Compound	Space group	System	Theory	Result
Ga1 In4 P3 Sb2	#160	+1.6% biaxial strain in the (11-20) plane, other dimensions held	PET-OMAD-S (machine-learned potential)	lowest zone-center optical phonon frequency (negative if imaginary) 21.65 cm-1
titanite-type CaGe2O5	#15	-	r²SCAN+D3(BJ)	lowest zone-center optical phonon frequency (negative if imaginary) 80.68 cm-1; average high-frequency dielectric constant 3.534; orientationally averaged refractive index in the long-wavelength limit 1.880